First-principles data

MACE-MPA-0 (machine-learned potential) run on cubic Ca2SiGeO6 (space group Fm-3m, #225), 1 + 1 superlattice finished: bulk modulus = 179 GPa